First-principles data

According to r²SCAN+rVV10, the (10-10) trigonal BaLa2Se3 surface (No. 164) (11.3 Å film) has a surface formation energy of 1.3 J/m². At the PBEsol+D3 level, orthorhombic Li8O2BrCl3 (No. 38) shows an electron effective mass m* of 0.47 m0.